LiBiF₄ [I4₁/a] (temperature: 300) was studied in r²SCAN, where its LTC in the direction of easiest heat flow at 300 K from the phonon Boltzmann equation at the r2SCAN level equals 2.33 W/m-K, its r2SCAN-BTE orientationally averaged lattice thermal conductivity at 300 K in the isotopically pure limit equals 2.10 W/m-K, its relative weight of four-phonon processes in the scattering of heat-conducting phonons at 300 K (r2SCAN Boltzmann transport) equals 13 % and its mean free path above which phonons carry half of the heat at 300 K (Boltzmann transport, r²SCAN) equals 21.9 nm.

Within r²SCAN, Cs2TeO4 [P4122] (temperature: 300) is found to have a LTC in the direction of easiest heat flow at 300 K from the phonon Boltzmann equation at the r2SCAN level of 1.04 W/m-K, a r2SCAN-BTE orientationally averaged lattice thermal conductivity at 300 K in the isotopically pure limit of 0.59 W/m-K, a relative weight of four-phonon processes in the scattering of heat-conducting phonons at 300 K (r2SCAN Boltzmann transport) of 13 % and a mean free path above which phonons carry half of the heat at 300 K (Boltzmann transport, r²SCAN) of 2.4 nm.

LiNdTi₂O₆ [Pmc2₁] was studied in r²SCAN, where its LTC in the direction of easiest heat flow at 300 K from the phonon Boltzmann equation at the r2SCAN level equals 4.41 W/m-K, its mean free path above which phonons carry half of the heat at 300 K (Boltzmann transport, r²SCAN) equals 37.8 nm, its r2SCAN-BTE orientationally averaged lattice thermal conductivity at 300 K in the isotopically pure limit equals 4.35 W/m-K and its relative weight of four-phonon processes in the scattering of heat-conducting phonons at 300 K (r2SCAN Boltzmann transport) equals 4 %.

Within r²SCAN, ordered Cs₀.₇₅Na₀.₂₅Ge [Cmcm] (temperature: 300) is found to have a LTC in the direction of easiest heat flow at 300 K from the phonon Boltzmann equation at the r2SCAN level of 0.40 W/m-K, a worst-direction phonon thermal conductivity k_ph at 300 K (Boltzmann transport, r2SCAN) of 0.29 W/m-K, a κ_ph anisotropy ratio (max/min, 300 K, r2SCAN-BTE) of 1.39, a r2SCAN-BTE orientationally averaged lattice thermal conductivity at 300 K in the isotopically pure limit of 0.33 W/m-K, a r2SCAN average phonon linewidth-to-frequency ratio at 300 K of 6.1 % and a relative coherence contribution to the lattice thermal conductivity at 300 K (r2SCAN) of 32 %.

BaB2S4 [I422] (temperature: 300) was studied in r²SCAN, where its LTC in the direction of easiest heat flow at 300 K from the phonon Boltzmann equation at the r2SCAN level equals 20.51 W/m-K, its lattice thermal conductivity along the least conductive direction at 300 K (r2SCAN) equals 3.11 W/m-K, its maximum-to-minimum directional phonon thermal conductivity ratio at 300 K from the r²SCAN functional equals 6.6, its r2SCAN-BTE orientationally averaged lattice thermal conductivity at 300 K in the isotopically pure limit equals 9.20 W/m-K, its r2SCAN average phonon linewidth-to-frequency ratio at 300 K equals 1.6 % and its wave-like tunneling fraction of the lattice thermal conductivity at 300 K from the Boltzmann transport equation with r2SCAN equals 3 %.

Within r2SCAN+rVV10, Tl₂Ge₂Se₅ [C2/c] (temperature: 300) is found to have a LTC in the direction of easiest heat flow at 300 K from the phonon Boltzmann equation at the r2SCAN level of 0.32 W/m-K, a r2SCAN-BTE orientationally averaged lattice thermal conductivity at 300 K in the isotopically pure limit of 0.29 W/m-K, a relative weight of four-phonon processes in the scattering of heat-conducting phonons at 300 K (r2SCAN Boltzmann transport) of 18 % and a mean free path above which phonons carry half of the heat at 300 K (Boltzmann transport, r²SCAN) of 17.7 nm.

Within r²SCAN, Rb₂CdO₂ [Pbcn] (temperature: 300) is found to have a LTC in the direction of easiest heat flow at 300 K from the phonon Boltzmann equation at the r2SCAN level of 1.60 W/m-K, a r2SCAN-BTE orientationally averaged lattice thermal conductivity at 300 K in the isotopically pure limit of 1.24 W/m-K, a relative weight of four-phonon processes in the scattering of heat-conducting phonons at 300 K (r2SCAN Boltzmann transport) of 10 % and a mean free path above which phonons carry half of the heat at 300 K (Boltzmann transport, r²SCAN) of 8.7 nm.

Within r²SCAN, CaZnF4 [I41/a] (temperature: 300) is found to have a LTC in the direction of easiest heat flow at 300 K from the phonon Boltzmann equation at the r2SCAN level of 2.21 W/m-K, a lattice thermal conductivity along the least conductive direction at 300 K (r2SCAN) of 1.60 W/m-K, a maximum-to-minimum directional phonon thermal conductivity ratio at 300 K from the r²SCAN functional of 1.4, a r2SCAN-BTE orientationally averaged lattice thermal conductivity at 300 K in the isotopically pure limit of 2.01 W/m-K, a mean fractional phonon linewidth at T = 300 K from r²SCAN Boltzmann transport calculations of 6.2 % and a mean free path above which phonons carry half of the heat at 300 K (Boltzmann transport, r²SCAN) of 2.7 nm.

Within r²SCAN, NaZn2InS4 [R-3m] (temperature: 300) is found to have a LTC in the direction of easiest heat flow at 300 K from the phonon Boltzmann equation at the r2SCAN level of 5.93 W/m-K, a lattice thermal conductivity along the least conductive direction at 300 K (r2SCAN) of 2.60 W/m-K, a maximum-to-minimum directional phonon thermal conductivity ratio at 300 K from the r²SCAN functional of 2.3, a r2SCAN-BTE orientationally averaged lattice thermal conductivity at 300 K in the isotopically pure limit of 4.93 W/m-K, a relative weight of four-phonon processes in the scattering of heat-conducting phonons at 300 K (r2SCAN Boltzmann transport) of 8 % and a mean free path above which phonons carry half of the heat at 300 K (Boltzmann transport, r²SCAN) of 32.2 nm.

Within r²SCAN, layered LiRhO₂ (temperature: 300) is found to have a LTC in the direction of easiest heat flow at 300 K from the phonon Boltzmann equation at the r2SCAN level of 8.09 W/m-K, a worst-direction phonon thermal conductivity k_ph at 300 K (Boltzmann transport, r2SCAN) of 2.78 W/m-K, a κ_ph anisotropy ratio (max/min, 300 K, r2SCAN-BTE) of 2.90, a r2SCAN-BTE orientationally averaged lattice thermal conductivity at 300 K in the isotopically pure limit of 6.34 W/m-K, a mean fractional phonon linewidth at T = 300 K from r²SCAN Boltzmann transport calculations of 6.2 % and a wave-like tunneling fraction of the lattice thermal conductivity at 300 K from the Boltzmann transport equation with r2SCAN of 5 %.

CsScHf₂O₆ [Imm2] (temperature: 300) was studied in r²SCAN, where its LTC in the direction of easiest heat flow at 300 K from the phonon Boltzmann equation at the r2SCAN level equals 5.71 W/m-K, its r2SCAN-BTE orientationally averaged lattice thermal conductivity at 300 K in the isotopically pure limit equals 3.93 W/m-K, its relative weight of four-phonon processes in the scattering of heat-conducting phonons at 300 K (r2SCAN Boltzmann transport) equals 9 % and its mean free path above which phonons carry half of the heat at 300 K (Boltzmann transport, r²SCAN) equals 12.7 nm.

LuSF [P4/nmm] (temperature: 300) was studied in r²SCAN, where its LTC in the direction of easiest heat flow at 300 K from the phonon Boltzmann equation at the r2SCAN level equals 5.07 W/m-K, its worst-direction phonon thermal conductivity k_ph at 300 K (Boltzmann transport, r2SCAN) equals 3.72 W/m-K, its κ_ph anisotropy ratio (max/min, 300 K, r2SCAN-BTE) equals 1.36, its r2SCAN-BTE orientationally averaged lattice thermal conductivity at 300 K in the isotopically pure limit equals 4.63 W/m-K, its r2SCAN average phonon linewidth-to-frequency ratio at 300 K equals 2.8 % and its wave-like tunneling fraction of the lattice thermal conductivity at 300 K from the Boltzmann transport equation with r2SCAN equals 5 %.

BiScS3 [Pnma] (temperature: 300) was studied in r²SCAN, where its LTC in the direction of easiest heat flow at 300 K from the phonon Boltzmann equation at the r2SCAN level equals 1.25 W/m-K, its r2SCAN-BTE orientationally averaged lattice thermal conductivity at 300 K in the isotopically pure limit equals 1.22 W/m-K, its r2SCAN average phonon linewidth-to-frequency ratio at 300 K equals 5.5 %, its relative coherence contribution to the lattice thermal conductivity at 300 K (r2SCAN) equals 31 %, its relative weight of four-phonon processes in the scattering of heat-conducting phonons at 300 K (r2SCAN Boltzmann transport) equals 18 % and its mean free path above which phonons carry half of the heat at 300 K (Boltzmann transport, r²SCAN) equals 2.3 nm.

CsB₃O₅ [P2₁2₁2₁] (temperature: 300) was studied in r²SCAN, where its LTC in the direction of easiest heat flow at 300 K from the phonon Boltzmann equation at the r2SCAN level equals 1.79 W/m-K, its r2SCAN-BTE orientationally averaged lattice thermal conductivity at 300 K in the isotopically pure limit equals 1.37 W/m-K, its relative weight of four-phonon processes in the scattering of heat-conducting phonons at 300 K (r2SCAN Boltzmann transport) equals 15 % and its mean free path above which phonons carry half of the heat at 300 K (Boltzmann transport, r²SCAN) equals 2.7 nm.

Within r²SCAN, LuAuO₂ [R-3m] (temperature: 300) is found to have a LTC in the direction of easiest heat flow at 300 K from the phonon Boltzmann equation at the r2SCAN level of 8.40 W/m-K, a r2SCAN-BTE orientationally averaged lattice thermal conductivity at 300 K in the isotopically pure limit of 7.61 W/m-K, a relative weight of four-phonon processes in the scattering of heat-conducting phonons at 300 K (r2SCAN Boltzmann transport) of 22 % and a mean free path above which phonons carry half of the heat at 300 K (Boltzmann transport, r²SCAN) of 24.3 nm.

Dy2Ge2O7 [P21/c] (temperature: 300) was studied in r²SCAN, where its LTC in the direction of easiest heat flow at 300 K from the phonon Boltzmann equation at the r2SCAN level equals 2.49 W/m-K, its r2SCAN-BTE orientationally averaged lattice thermal conductivity at 300 K in the isotopically pure limit equals 2.14 W/m-K, its relative weight of four-phonon processes in the scattering of heat-conducting phonons at 300 K (r2SCAN Boltzmann transport) equals 11 % and its mean free path above which phonons carry half of the heat at 300 K (Boltzmann transport, r²SCAN) equals 12.5 nm.

FePSe [P2₁/c] was studied in r²SCAN, where its LTC in the direction of easiest heat flow at 300 K from the phonon Boltzmann equation at the r2SCAN level equals 33.44 W/m-K, its mean free path above which phonons carry half of the heat at 300 K (Boltzmann transport, r²SCAN) equals 88.8 nm, its r2SCAN-BTE orientationally averaged lattice thermal conductivity at 300 K in the isotopically pure limit equals 32.77 W/m-K and its relative weight of four-phonon processes in the scattering of heat-conducting phonons at 300 K (r2SCAN Boltzmann transport) equals 3 %.

Within r²SCAN, Na₃Y₂Co₉O₁₈ [C2/m] (temperature: 300) is found to have a LTC in the direction of easiest heat flow at 300 K from the phonon Boltzmann equation at the r2SCAN level of 33.62 W/m-K, a r2SCAN-BTE orientationally averaged lattice thermal conductivity at 300 K in the isotopically pure limit of 23.47 W/m-K, a relative weight of four-phonon processes in the scattering of heat-conducting phonons at 300 K (r2SCAN Boltzmann transport) of 5 % and a mean free path above which phonons carry half of the heat at 300 K (Boltzmann transport, r²SCAN) of 31.4 nm.

Within r2SCAN+rVV10, Pb₃HfSiS₇ [P6₃] (temperature: 300) is found to have a LTC in the direction of easiest heat flow at 300 K from the phonon Boltzmann equation at the r2SCAN level of 1.10 W/m-K, a r2SCAN-BTE orientationally averaged lattice thermal conductivity at 300 K in the isotopically pure limit of 0.69 W/m-K, a relative weight of four-phonon processes in the scattering of heat-conducting phonons at 300 K (r2SCAN Boltzmann transport) of 19 %, a mean free path above which phonons carry half of the heat at 300 K (Boltzmann transport, r²SCAN) of 6.2 nm, a lattice thermal conductivity along the a axis at 300 K from the Boltzmann transport equation with r2SCAN of 0.45 W/m-K and a lattice thermal conductivity along the b axis at 300 K (BTE, r2SCAN) of 0.45 W/m-K.

Within r2SCAN+rVV10, K₂SnAs₂ [Ibam] (temperature: 300) is found to have a LTC in the direction of easiest heat flow at 300 K from the phonon Boltzmann equation at the r2SCAN level of 1.16 W/m-K, a r2SCAN-BTE orientationally averaged lattice thermal conductivity at 300 K in the isotopically pure limit of 0.84 W/m-K, a mean fractional phonon linewidth ⟨Γ/ω⟩ at T = 300 K from vdW-corrected r²SCAN of 5.4 %, an off-diagonal share of the phonon thermal conductivity at 300 K (r2SCAN including dispersion interactions) of 14 %, a relative weight of four-phonon processes in the scattering of heat-conducting phonons at 300 K (r2SCAN Boltzmann transport) of 19 % and a mean free path above which phonons carry half of the heat at 300 K (Boltzmann transport, r²SCAN) of 11.4 nm.

Within r²SCAN, ordered Ba₀.₅Ca₀.₅Nb₂O₄ [P2₁/m] (temperature: 300) is found to have a LTC in the direction of easiest heat flow at 300 K from the phonon Boltzmann equation at the r2SCAN level of 24.49 W/m-K, a r2SCAN-BTE orientationally averaged lattice thermal conductivity at 300 K in the isotopically pure limit of 17.68 W/m-K, a relative weight of four-phonon processes in the scattering of heat-conducting phonons at 300 K (r2SCAN Boltzmann transport) of 3 % and a mean free path above which phonons carry half of the heat at 300 K (Boltzmann transport, r²SCAN) of 35.4 nm.

Within r2SCAN+D4, HfSeS [R3m] (temperature: 300) is found to have a LTC in the direction of easiest heat flow at 300 K from the phonon Boltzmann equation at the r2SCAN level of 14.85 W/m-K, a lowest directional κ_L at 300 K (r2SCAN+vdW) of 1.50 W/m-K, a κ_ph anisotropy ratio (max/min, 300 K, r2SCAN-BTE) of 9.89, a r2SCAN-BTE orientationally averaged lattice thermal conductivity at 300 K in the isotopically pure limit of 10.47 W/m-K, a mean fractional phonon linewidth at T = 300 K from r²SCAN Boltzmann transport calculations of 3.0 % and a mean free path above which phonons carry half of the heat at 300 K (Boltzmann transport, r²SCAN) of 75.2 nm.

Within r²SCAN, LaHoO2Te [P4/nmm] (temperature: 300) is found to have a LTC in the direction of easiest heat flow at 300 K from the phonon Boltzmann equation at the r2SCAN level of 6.68 W/m-K, a r2SCAN-BTE orientationally averaged lattice thermal conductivity at 300 K in the isotopically pure limit of 5.08 W/m-K, a relative weight of four-phonon processes in the scattering of heat-conducting phonons at 300 K (r2SCAN Boltzmann transport) of 12 % and a mean free path above which phonons carry half of the heat at 300 K (Boltzmann transport, r²SCAN) of 8.7 nm.

tetragonal LiBO₂ (temperature: 300) was studied in r²SCAN, where its LTC in the direction of easiest heat flow at 300 K from the phonon Boltzmann equation at the r2SCAN level equals 37.78 W/m-K, its r2SCAN-BTE orientationally averaged lattice thermal conductivity at 300 K in the isotopically pure limit equals 36.41 W/m-K, its relative weight of four-phonon processes in the scattering of heat-conducting phonons at 300 K (r2SCAN Boltzmann transport) equals 4 % and its mean free path above which phonons carry half of the heat at 300 K (Boltzmann transport, r²SCAN) equals 72.2 nm.

Within r²SCAN, LiBaLuS₃ [C2/m] is found to have a LTC in the direction of easiest heat flow at 300 K from the phonon Boltzmann equation at the r2SCAN level of 3.53 W/m-K, a mean free path above which phonons carry half of the heat at 300 K (Boltzmann transport, r²SCAN) of 46.6 nm, a r2SCAN-BTE orientationally averaged lattice thermal conductivity at 300 K in the isotopically pure limit of 2.66 W/m-K and a relative weight of four-phonon processes in the scattering of heat-conducting phonons at 300 K (r2SCAN Boltzmann transport) of 9 %.

LaGeBO₅ stillwellite [P3₁] (temperature: 300, grain: 20) was studied in r²SCAN, where its LTC in the direction of easiest heat flow at 300 K from the phonon Boltzmann equation at the r2SCAN level equals 4.69 W/m-K, its r2SCAN-BTE orientationally averaged lattice thermal conductivity at 300 K in the isotopically pure limit equals 3.28 W/m-K, its relative weight of four-phonon processes in the scattering of heat-conducting phonons at 300 K (r2SCAN Boltzmann transport) equals 9 % and its mean free path above which phonons carry half of the heat at 300 K (Boltzmann transport, r²SCAN) equals 27.3 nm.

2H delafossite YCuO₂ (temperature: 300) was studied in r²SCAN, where its LTC in the direction of easiest heat flow at 300 K from the phonon Boltzmann equation at the r2SCAN level equals 26.60 W/m-K, its r2SCAN-BTE orientationally averaged lattice thermal conductivity at 300 K in the isotopically pure limit equals 22.34 W/m-K, its relative weight of four-phonon processes in the scattering of heat-conducting phonons at 300 K (r2SCAN Boltzmann transport) equals 13 % and its mean free path above which phonons carry half of the heat at 300 K (Boltzmann transport, r²SCAN) equals 187.9 nm.

CsIn3Ga2Te8 [C2/m] (temperature: 300) was studied in r2SCAN+rVV10, where its LTC in the direction of easiest heat flow at 300 K from the phonon Boltzmann equation at the r2SCAN level equals 1.26 W/m-K, its worst-direction phonon thermal conductivity k_ph at 300 K (Boltzmann transport, r2SCAN) equals 0.27 W/m-K, its κ_ph anisotropy ratio (max/min, 300 K, r2SCAN-BTE) equals 4.64, its r2SCAN-BTE orientationally averaged lattice thermal conductivity at 300 K in the isotopically pure limit equals 0.66 W/m-K, its mean fractional phonon linewidth ⟨Γ/ω⟩ at T = 300 K from vdW-corrected r²SCAN equals 4.4 % and its off-diagonal share of the phonon thermal conductivity at 300 K (r2SCAN including dispersion interactions) equals 20 %.

GeSi₂O₆ [C2] (temperature: 300) was studied in r²SCAN, where its LTC in the direction of easiest heat flow at 300 K from the phonon Boltzmann equation at the r2SCAN level equals 10.11 W/m-K, its worst-direction phonon thermal conductivity k_ph at 300 K (Boltzmann transport, r2SCAN) equals 5.00 W/m-K, its κ_ph anisotropy ratio (max/min, 300 K, r2SCAN-BTE) equals 2.02, its r2SCAN-BTE orientationally averaged lattice thermal conductivity at 300 K in the isotopically pure limit equals 6.95 W/m-K, its r2SCAN average phonon linewidth-to-frequency ratio at 300 K equals 1.7 % and its wave-like tunneling fraction of the lattice thermal conductivity at 300 K from the Boltzmann transport equation with r2SCAN equals 4 %.

Within r²SCAN, PbPtO₃ [Cmcm] (temperature: 300) is found to have a LTC in the direction of easiest heat flow at 300 K from the phonon Boltzmann equation at the r2SCAN level of 31.76 W/m-K, a lattice thermal conductivity along the least conductive direction at 300 K (r2SCAN) of 4.56 W/m-K, a maximum-to-minimum directional phonon thermal conductivity ratio at 300 K from the r²SCAN functional of 7.0, a r2SCAN-BTE orientationally averaged lattice thermal conductivity at 300 K in the isotopically pure limit of 16.60 W/m-K, a r2SCAN average phonon linewidth-to-frequency ratio at 300 K of 1.0 % and a wave-like tunneling fraction of the lattice thermal conductivity at 300 K from the Boltzmann transport equation with r2SCAN of 1 %.

Within r²SCAN, DyYO₂Te [P2₁/c] (temperature: 300) is found to have a LTC in the direction of easiest heat flow at 300 K from the phonon Boltzmann equation at the r2SCAN level of 6.79 W/m-K, a r2SCAN-BTE orientationally averaged lattice thermal conductivity at 300 K in the isotopically pure limit of 4.53 W/m-K, a relative weight of four-phonon processes in the scattering of heat-conducting phonons at 300 K (r2SCAN Boltzmann transport) of 8 % and a mean free path above which phonons carry half of the heat at 300 K (Boltzmann transport, r²SCAN) of 9.0 nm.

Within r²SCAN, delafossite CuCoO2 [R-3m] (temperature: 300) is found to have a LTC in the direction of easiest heat flow at 300 K from the phonon Boltzmann equation at the r2SCAN level of 110.65 W/m-K, a worst-direction phonon thermal conductivity k_ph at 300 K (Boltzmann transport, r2SCAN) of 106.75 W/m-K, a κ_ph anisotropy ratio (max/min, 300 K, r2SCAN-BTE) of 1.04, a r2SCAN-BTE orientationally averaged lattice thermal conductivity at 300 K in the isotopically pure limit of 110.51 W/m-K, a mean fractional phonon linewidth at T = 300 K from r²SCAN Boltzmann transport calculations of 1.3 % and a wave-like tunneling fraction of the lattice thermal conductivity at 300 K from the Boltzmann transport equation with r2SCAN of 0.0 %.